Computed values

Q: What does optB88-vdW give for the Cu-Zn-Ga compound Cu3ZnGa2 (space group P4/mmm, tetragonal)?
A: The density of states within about 0.2 eV of the Fermi level is 0.228 states/eV per atom.

Q: What does DFT (PBEsol) give for Ag2ZnO2 (silver zinc oxide) (space group Ibam, orthorhombic) (remark: without LO-TO splitting)?
A: The top optical phonon is 620 cm-1.